Task: estimate the HSE06 result for Naᵢ migration in wurtzite BeO (path: the lowest for long-range travel within one plane, charge +1) (remark: not checked against measurements).
Answer: lowest principal value of the saddle's elastic dipole less the ground state's orientation average (positive if it expands the crystal) -3.5 eV, middle principal value of the saddle's elastic dipole less the ground state's orientation average (positive if it expands the crystal) -3.5 eV and highest principal value of the saddle's elastic dipole less the ground state's orientation average (positive if it expands the crystal) 7.7 eV

Task: estimate the HSE06 result for migration of the As_Si–V_Si pair in β-SiC (path: the lowest for long-range travel, charge 0) (remark: a rival form or path lies close; not checked against measurements).
Answer: lowest principal value of the saddle's elastic dipole less the ground state's orientation average (positive if it expands the crystal) 2.8 eV, middle principal value of the saddle's elastic dipole less the ground state's orientation average (positive if it expands the crystal) 18.0 eV and highest principal value of the saddle's elastic dipole less the ground state's orientation average (positive if it expands the crystal) 24.9 eV

Q: What does PBEsol give for Sbᵢ migration in MgO (Fm3̄m) (path: the lowest for long-range travel, charge -1) (remark: not checked against measurements)?
A: The lowest principal value of the saddle's elastic dipole less the ground state's orientation average (positive if it expands the crystal) is -1.4 eV, the middle principal value of the saddle's elastic dipole less the ground state's orientation average (positive if it expands the crystal) is 1.5 eV and the highest principal value of the saddle's elastic dipole less the ground state's orientation average (positive if it expands the crystal) is 12.4 eV.

Q: What does HSE06 give for Brᵢ migration in A-La₂O₃ (path: the lowest for long-range travel within one plane, charge +1) (remark: not checked against measurements)?
A: The lowest principal value of the saddle's elastic dipole less the ground state's orientation average (positive if it expands the crystal) is -9.7 eV, the middle principal value of the saddle's elastic dipole less the ground state's orientation average (positive if it expands the crystal) is -4.2 eV and the highest principal value of the saddle's elastic dipole less the ground state's orientation average (positive if it expands the crystal) is 2.2 eV.

Q: What does HSE06 give for migration of the Ni_Ca–V_Ca pair in CaF₂ (Fm3̄m) (path: the lowest for long-range travel, charge -2) (remark: a rival form or path lies close; the supercell may bias an open shell's anisotropy; not checked against measurements)?
A: The lowest principal value of the saddle's elastic dipole less the ground state's orientation average (positive if it expands the crystal) is -1.8 eV, the middle principal value of the saddle's elastic dipole less the ground state's orientation average (positive if it expands the crystal) is 7.5 eV and the highest principal value of the saddle's elastic dipole less the ground state's orientation average (positive if it expands the crystal) is 14.2 eV.

Task: estimate the r2SCAN result for Pd migration by the interstitial mechanism in cubic Y2O3 (Ia-3) (path: the lowest for long-range travel, charge +2) (remark: a change of spin could lower the barrier; the supercell may bias an open shell's anisotropy; not checked against measurements).
Answer: lowest principal value of the saddle's elastic dipole less the ground state's orientation average (positive if it expands the crystal) -4.3 eV, middle principal value of the saddle's elastic dipole less the ground state's orientation average (positive if it expands the crystal) 6.1 eV and highest principal value of the saddle's elastic dipole less the ground state's orientation average (positive if it expands the crystal) 8.8 eV

Task: estimate the r2SCAN result for Brᵢ migration in BN (F4̄3m) (path: the lowest for long-range travel, charge -1) (remark: a rival form or path lies close; not checked against measurements).
Answer: lowest principal value of the saddle's elastic dipole less the ground state's orientation average (positive if it expands the crystal) -16.9 eV, middle principal value of the saddle's elastic dipole less the ground state's orientation average (positive if it expands the crystal) -10.0 eV and highest principal value of the saddle's elastic dipole less the ground state's orientation average (positive if it expands the crystal) 9.3 eV

Task: estimate the r2SCAN result for Gaᵢ migration in theta-Al₂O₃ (path: the lowest for long-range travel along one line, charge +3) (remark: a rival form or path lies close; not checked against measurements).
Answer: lowest principal value of the saddle's elastic dipole less the ground state's orientation average (positive if it expands the crystal) -5.2 eV, middle principal value of the saddle's elastic dipole less the ground state's orientation average (positive if it expands the crystal) -2.3 eV and highest principal value of the saddle's elastic dipole less the ground state's orientation average (positive if it expands the crystal) 5.0 eV